DFT results

At the hybrid DFT (HSE06) level, Lu2O3 (P-4m2) (fixed Gd2O3 cell) shows a computed band gap of 2.68 eV. In experiments on unstrained Lu2O3 (Ia-3), the band gap is 5.5 eV. At the HSEsol level, β-MoSi2 (P6222) (+1% biaxial strain in the (0001) plane) shows a computed band gap of 0.54 eV.